{"compound": "MnFe2PtNi12", "space_group": "I4/mmm", "method": "DFT (PBEsol)", "DOS within ~0.4 eV of E_F [states/eV per atom]": 1.032, "spin polarization around the Fermi energy [%]": -37.11, "largest single-site spin moment (m_max) [Bohr magnetons]": 3.376}